compound & symmetry & case & method & remark & surface energy σ [J m⁻²] \\
\hline
monoclinic GaS$_{3}$Sc & Cc & (110) surface plane & DFT-r2SCAN & - & 0.40 \\
K2HgGeTe4 & I-42m & (110) surface & DFT-r2SCAN & perhaps lowered by a distortion & 0.51 \\
cubic PtSSn & P2$_{1}$3 & (110) surface plane & DFT-r2SCAN & - & 1.15 \\
monoclinic O$_{4}$Ra$_{2}$Ti & P2$_{1}$/c & (010) surface plane & DFT-r2SCAN & - & 0.63 \\